DFT results

crystal  case  method  remark  transition level above valence band of amorphous Al2O3 (0/-1) [eV]
V_O + H near the interface of a-Al2O3 on a-SiO2  in the amorphous Al2O3, 0.6 Å away from interface 1  HISS  one site in one model; a metastable level in HSE06; includes a wider rearrangement of the stack; the same calculation in HSE06 missed its lab check  4.45